According to transition-state theory on PBEsol, a B monomer on Hf(0001) (remark: the same calculation in r2SCAN+rVV10 missed its lab check on barriers) has a per-path rate constant for hopping in the lowest-barrier direction at 25 °C of 25000 s⁻¹, a per-path rate constant for hopping in the lowest-barrier direction at 100 °C of 1.4e+06 s⁻¹, a per-path rate constant for hopping in the lowest-barrier direction at 250 °C of 1.3e+08 s⁻¹ and a per-path rate constant for hopping in the lowest-barrier direction at 400 °C of 1.7e+09 s⁻¹. According to DFT (PBEsol), polar o-HfO2 with 6.25% of the cations replaced by Y, placed by filling adjacent cation planes normal to its b axis in turn, and 1.56% of the O sites vacant for compensation (mechanically free, Hf30Y2O63 cell, monodomain, long axis as 1, polarization as 3, sign of P taken from the fluorite reference) (remark: not checked against measurements) has a C44 of 86 GPa, a C55 of 80 GPa and a C66 of 119 GPa. According to RPBE on rescaled r2SCAN geometries, Cl trapped at a vacancy of Si in Ti5Si3 (P63/mcm) (Cl next to 9 Ti and 2 Si) (remark: not checked against measurements) has an interstitial Cl–vacancy binding energy without zero-point correction (positive = attractive) of 0.80 eV and an Eb(Cl–vacancy) for interstitial Cl (positive = bound, incl. r²SCAN ZPE) of 0.81 eV. According to PBEsol on HSE06 geometries, Mn on Ga's site next to Sc on Ga's site in wurtzite GaN (P63mc) (charge -1, spin 5/2, about Cs symmetry, nucleus: Sc with 4 N at 2.02 to 2.07 Å, part of the defect, 3.2 Å from the atom with the most spin) has a N↑ − N↓ in the atom's Voronoi cell of 0.038 electrons. At the r2SCAN meta-GGA level, a Zn atom (neighbours O at 1.85, 1.97 and 2.10 Å; H at 1.67 Å; nearest metal In at 3.03 Å; 1.67 Å from the defect) at an O vacancy holding one H (charge +1; as H on metal; the missing O was bonded to 2 In and 2 Zn; nearest metals Zn at 1.7 Å, In at 2.2 Å, In at 2.5 Å, Zn at 2.7 Å and Ga at 3.2 Å) in amorphous phase of In-Ga-Zn-O with 1:1:2 cation stoichiometry (remark: such values missed their lab check; a learned potential made the glass) shows a C_Q(⁶⁷Zn) of -24.9 MHz and a quadrupole asymmetry parameter η of 0.87. At the r2SCAN meta-GGA level, La_Ru in a-Ru50Zr50 (mean across local environments, one per site) (remark: not checked against measurements; a learned potential made the glass; some hops differ from the host atom's; only 2 sites gave a value; sites were chosen for an easy hop of the host's atom) shows a vacancy binding energy, Eb, with a neighbouring Ru vacancy (positive if attractive) of 0.52 eV. According to rev-vdW-DF2, the band of the N-H stretch of hydrogen-bonded NH2 bonded to Si (the higher in wavenumber of 2 such; one mode per cell) at the reacting site after the step N-Hf(NH2)(NMe2)2* + NH3 → N-Hf(NH2)2(NMe2)* + HNMe2 (earlier: Hf(NMe2)4 binds at N-H and loses NMe2 as HNMe2, then NH3 replaces the grafted group's NMe2 with NH2, releasing HNMe2) on β-Si3N4(0001) with 6.0 NH2 and 6.0 NH per nm² (1.5 nm² cell) (remark: such values missed their lab check in r2SCAN+rVV10; the product may have lower forms) has a wave number (harmonic) of 3444 cm⁻¹. At the PBEsol on rescaled r2SCAN geometries level, an additional N atom in a-Ta50N32O18 (averaged over supercells, no ZPE correction) (remark: not checked against measurements; a site's energy may be too low, if the glass itself settled; a most stable site has a host atom moved to another place, and a lower one may have been missed; a cell of the glass isn't fully settled; a learned potential made the glass) shows a solution energy E_sol at the lowest-energy site (per atom, referenced to N2 gas) of -2.35 eV. At the r2SCAN meta-GGA level, an interstitial H atom near the interface of a HfO2 layer on Si(001) (0.2 Å into the Si from interface 1, the upper (001) face of Si against HfO2, bonded to 1 O at charge +1, bonded to 2 Hf at charge -1, Fermi level at the VBM of Si, against H2 molecules) (remark: one site in one model; its rebonding leaves an atom further out short of a bond; not checked against measurements) shows a ΔHf (q = 0) of 1.41 eV. At the r2SCAN+rVV10 level, the reaction O-H* + VOCl3 → O-VOCl2* + HCl (first ligand exchange) on hydroxylated monoclinic HfO2(-111), with 2.3 terminal OH and 2.3 bridging OH per nm² (1.31 nm² cell) (remark: the saddle covers only part of the step; the saddle may be that of another motion) shows a Bader charge of reacting H (TS) of 0.60 e, a Bader charge of reacting V (TS) of 2.10 e and a Bader charge of reacting Cl (TS) of -0.52 e. At the PBEsol on HSE06 geometries level, Al on Sn's site next to In on Sn's site in rutile SnO2 (P42/mnm) (charge -1, spin 1/2, about Cs symmetry) shows a spin population summed over all Al atoms of -0.01 electrons, a spin population summed over all In atoms of 0.00 electrons, a spin population summed over all O atoms of 1.03 electrons and a spin population summed over all Sn atoms of -0.02 electrons. According to rev-vdW-DF2, the elementary step Si3H8* → SiH3SiH2SiH2* + H* on CoSi2(111) (Si termination) with 1,4-diisopropyl-1,4-diazabutadiene pre-adsorbed at 0.7 per nm² (1.49 nm² cell, iPr-dad: 1,4-diisopropyl-1,4-diazabutadiene) (remark: this method missed its lab check on clean surfaces' barriers; an adsorbed state may be short-lived) has a reverse barrier height, Eb,rev, from products at infinite separation on the surface of 1.52 eV. At the PBE0-D3(BJ)//ωB97X-D3(BJ) (ωB97X-V for some structures) level, the exit-channel complex of the gas-phase WOF4 + In(CH3)3 → WO(CH3)F3 + In(CH3)2F ligand exchange (multiplicity = 1) (remark: not checked against measurements) shows a 298 K enthalpy referenced to the isolated reactants of -111.4 kJ/mol. According to r2SCAN meta-GGA, an excess Ag atom in a SiC:H dielectric with 42% H (net charge +1, mean of per-cell minimum-energy sites) (remark: this method missed its lab check; the glass is a bond-switching model) has a nearest-neighbor distance of Ag of 1.90 Å. At the HISS level, an O vacancy near the interface of HfSiO4 on Si(001) (2.7 Å into the amorphous HfSiO4 from interface 1, the upper (001) face of Si against HfSiO4, at a site bonded to 2 Hf + 1 Si) (remark: one site in one model; a metastable level in HSE06; includes a wider rearrangement of the stack; the same calculation in HSE06 missed its lab check) shows a trap energy ET − EV for the +1/0 transition, referenced to the Si valence band of 0.80 eV. At the rev-vdW-DF2 level, CH3OH* dissociation to CH2OH* and H* on Ru(0001) with 1.9 preadsorbed methylcyclopentadienyl groups per nm² (simulation cell of 1.59 nm² in the surface plane) shows a C-H separation at the saddle point for the dissociating bond of 1.46 Å, a ν‡ (magnitude of the imaginary frequency, fixed slab) of 943 cm⁻¹, a net Bader charge of the adsorbate at the transition state of -0.20 e and a ZPE difference between transition state and initial state of -0.16 eV. According to r2SCAN meta-GGA, Be replacing Ga (Be_Ga) in ZB GaAs (in the q = -1 charge state) (remark: such values missed their lab check; one k-point can split like atoms by about 0.3 eV) has an initial-state As 3d core-level shift (CLS) in binding energy vs. pristine bulk, mean over 4 atoms 2.3 Å from the defect centre of -0.49 eV. At the DFT (PBEsol) level, randomly distributed Ta_Al substitutional defects in NiAl (Pm-3m, No. 221) (defect site fraction 11.8/100 overall, 24% on Al sites, spin-polarized with FM initial guess) shows an RMS atomic displacement from lattice sites of 0.12 Å and a largest principal lattice strain in any cell vs. the perfect crystal at the same volume (±2 points) of 1.5 %. According to HSE06 on r2SCAN geometries, an O atom (bonded to 2 In and 2 Zn; 3.24 Å from the defect) at an O vacancy (charge +2; the missing O was bonded to 1 In and 3 Zn; nearest metals Zn at 2.0 Å, Zn at 2.2 Å, Zn at 2.5 Å, In at 2.6 Å and In at 3.3 Å) in amorphous InZnO_x (In/Zn = 1/5) (remark: such values missed their lab check; a learned potential made the glass) has a ¹⁷O quadrupolar coupling constant C_Q of -2.26 MHz. According to HSE06 hybrid DFT, an O vacancy paired with La replacing Hf (V_O–La_Hf) in hafnon (HfSiO4) (charge -2, spin 1/2, about Cs symmetry, nucleus: O with 1 Si at 1.70 Å and 2 Hf at 2.09 to 2.28 Å, 2.28 Å from the atom with the most spin) has an a_iso(¹⁷O) of 14.4 MHz, an electron–nuclear dipolar coupling constant T for ¹⁷O (A∥ = A_iso + 2T) of 0.80 MHz, an oxygen-17 quadrupole coupling constant (QCC) of -2.46 MHz, a η of 0.68, a N↑ − N↓ in the atom's Voronoi cell of 0.006 electrons and a s contribution to the site's PAW-sphere spin magnetisation of -0.002 electrons. At the RPBE ΔSCF on r2SCAN+rVV10 geometries level, a C atom (bonded to 2 H and 2 C; one of 2 alike) of intact adsorbed (benzene)(1,3-cyclohexadiene)ruthenium on pristine Co(0001) (adsorbate coverage of 1.19 per nm²) (remark: its lab check passed, but had no case like this; partly dissociated, with a bond stretched by over 18%; the hole is probably overscreened in this small cell; a charge-transfer final state, so the main line may lie higher) shows a C 1s BE (vs. EF, one-point calibration to experiment) of 284.83 eV. At the HSE06 ΔSCF on r2SCAN+rVV10 geometries level, a C atom (in C2H5Zn; bonded to 3 H and C) of reacted ZnEt2 (split into C2H5Zn (on F) and C2H5 (on Al)) on AlN(0001) with a 3:4 ratio of adsorbed F to top-layer Al (adsorbate coverage of 1.00 per nm²) (remark: not checked against measurements; the slab has an unscreened polarization field; other products may be lower) shows a ΔEB(C 1s) versus C bonded to 3 H and C in ZnEt2 vapour of -0.98 eV. According to RPBE//rev-vdW-DF2, SiH3 adsorbed on Si-terminated RhSi(011) (MnP type, axes b < a < c) carrying 10.1 preadsorbed F per nm² (simulation cell of 1.58 nm² in the surface plane) (remark: the same calculation in rev-vdW-DF2 missed its lab check on clean surfaces; the surface itself rearranges; the layer rearranges into a lower form than its reference; the layer has a lower arrangement that the search missed; may include a further rebuilding of the surface) has a formation energy referenced to gas-phase SiH4 and H2 of -0.54 eV. According to optB88-vdW//rev-vdW-DF2, conversion of the ring species cyclo[CH(O)CH2CH2CHCHCH2CH2CH]* to cyclo[C(O)CH2CH2CHCHCH2CH2CH]* with release of H* onto Pt(111) (remark: not checked against measurements) has a ΔEr (each adsorbed species calculated separately) of -0.83 eV.